monoclinic Zr2HfNbSe8 [C2/m, #12], biaxially strained by -1% in the (100) plane
functional: rVV10
volume: 24.7 Å³/atom